Within r2SCAN+rVV10, As2 Au1 Ba6 (space group C2/m, no. 12) is found to have an E_f of -0.87 eV per atom.
Au2 Ca1 Sc1 Si2 (space group P-6m2, no. 187) was studied in r²SCAN, where its ħω_p (intraband, unscreened) equals 4.02 eV, its minimum Drude plasma frequency over polarization directions equals 3.85 eV, its lowest plasmon frequency equals 12.90 eV, its solar absorptance at zero transmittance equals 50 %, its T_lum (film thickness 10 nm) equals 31 % and its width of the photon-energy range with hyperbolic dispersion equals 0.00 eV.
Within r2SCAN+rVV10, Te3 Zr2 (space group C2/c, no. 15) is found to have an absorptive part of the interband relative permittivity at 3 eV of 8.2 and an absorptive part of the interband relative permittivity at 5 eV of 8.5.
Ba4OI6 (space group P63mc) was studied in HSE, where its theoretical energy gap equals 4.99 eV.
KCaAsCl6 (space group P312) was studied in r2SCAN+rVV10, where its effective mass of holes in the a–b plane equals 16 m_e and its effective hole mass along the crystallographic c axis equals 5.3 m_e.
Bi1 K3 O6 Y2 (space group C2/m, no. 12) was studied in r²SCAN, where its mean K Bader volume equals 18.6 Å³, its mean Y Bader volume equals 12.8 Å³, its mean Bi Bader volume equals 18.9 Å³ and its mean O Bader volume equals 16.2 Å³.
Cl5 Cu1 Np1 (space group C2/c, no. 15) was studied in r2SCAN+rVV10, where its first-neighbor distance r(Cu–Cl) equals 2.26 Å and its first-neighbor distance r(Np–Cl) equals 2.59 Å.
Co1 Ir1 Mg1 Ta1 (space group F-43m, no. 216) was studied in r²SCAN, where its average volume per atom equals 14.7 Å³/atom.